RPBE on r²SCAN geometries predicts that Se on Ru's site at the coherent twin boundary on (111) in Ru in Fm-3m (remark: not checked against measurements; the reference site may not be converged) has a segregation energy at the site closest to the fault plane (negative = bound) of 0.286 eV and a minimum segregation energy among sites near the fault, negative if attractive of -0.011 eV.

BEEF-vdW on rescaled rev-vdW-DF2 geometries predicts that Co/Si-terminated CoSi(100) with one Co atom 0.1 Å below the surface replaced by Ge (remark: the same calculation in rev-vdW-DF2 missed its lab check on pure metals) has a ΔE_seg (this site minus the equivalent site at 4.3 Å depth) of -3.13 eV.